{"formula": "SnGa3Ni4Sr2", "sg": "C222, No. 21", "xc": "optB88-vdW", "density of states within about 0.4 eV of the Fermi energy [states/eV per atom]": 0.585}
{"formula": "AlGaTi4N2", "sg": "P-6m2, No. 187", "case": "neutral missing Al atom, 32-atom cell", "xc": "PBEsol", "density of states within about 0.4 eV of the Fermi energy [states/eV per atom]": 0.535}
{"formula": "Hf4NiGe4", "sg": "C2/m", "case": "Zr substituting for Hf (14-fold site), 1 in 12", "xc": "HSE06", "density of states within about 0.4 eV of the Fermi energy [states/eV per atom]": 0.356}
{"formula": "YRh2Ga2", "sg": "Cmme", "case": "Sn substituting for Ga (4-fold site), 1 in 12", "xc": "PBEsol", "density of states within about 0.4 eV of the Fermi energy [states/eV per atom]": 0.506}
{"formula": "Mo2TaSi4", "sg": "Amm2, No. 38", "xc": "PBEsol", "density of states within about 0.4 eV of the Fermi energy [states/eV per atom]": 0.295, "enthalpy of mixing ΔH_mix from the I4/mmm end members Mo3Si4 and Ta3Si4 [meV/atom]": -0.088}
{"formula": "Ag3PdHf2", "sg": "P4mm, No. 99", "case": "neutral missing Hf atom (next to 9 Ag and 1 Pd), 24-atom cell", "xc": "r2SCAN+SOC", "density of states within about 0.4 eV of the Fermi energy [states/eV per atom]": 0.412}
{"formula": "Mo5W2", "sg": "I4/mmm, No. 139", "case": "neutral W-on-Mo antisite (next to 8 W), 35-atom cell", "xc": "mBEEF", "density of states within about 0.4 eV of the Fermi energy [states/eV per atom]": 0.560}
{"formula": "Zn4PdCa2Si3", "sg": "P-4m2, No. 115", "xc": "r2SCAN", "density of states within about 0.4 eV of the Fermi energy [states/eV per atom]": 0.291}
{"formula": "Al4CuRh3", "sg": "Pmmm, No. 47", "case": "Li at the Cu position, 1 in 4", "xc": "r2SCAN+rVV10", "density of states within about 0.4 eV of the Fermi energy [states/eV per atom]": 0.334}
{"formula": "NbIr3", "sg": "Pm-3m", "case": "Co substituting for Ir, 8.33% Co", "xc": "r2SCAN+SOC", "density of states within about 0.4 eV of the Fermi energy [states/eV per atom]": 0.421}
{"formula": "V3S4", "sg": "C2/m", "xc": "TM", "density of states within about 0.4 eV of the Fermi energy [states/eV per atom]": 0.431, "spin polarization P close to the Fermi level [%]": 17.88, "largest local magnetic moment (spin contribution) [μ_B]": 1.750}
{"formula": "SnTiMg2", "sg": "P4/mmm, No. 123", "case": "Cd at the Mg position, 1 in 16", "xc": "GAM", "density of states within about 0.4 eV of the Fermi energy [states/eV per atom]": 0.676}